Calculated properties

DFT (r2SCAN) predicts that the point defect K_Si in zincblende Ge0.5Si0.5 in F-43m has a d_min(K–Ge), q = +1 of 2.74 Å, a distance of the K atom from the lattice site, charge +1 of 1.29 Å, a d_min(K–Ge), q = 0 of 2.76 Å, a distance of the K atom from the lattice site, charge 0 of 1.34 Å, a d_min(K–Ge), q = -1 of 2.77 Å and a distance of the K atom from the lattice site, charge -1 of 1.34 Å.

DFT (r2SCAN) predicts that interstitial K in diamond-cubic Ge in Fd-3m has a d_min(K–Ge), q = +1 of 2.66 Å.